When Zr2CaBaO6 [Amm2] is calculated with MACE-MPA-0 (machine-learned potential), the frequency of the lowest Γ-point optical mode (negative values denote imaginary frequencies) is -93.05 cm⁻¹.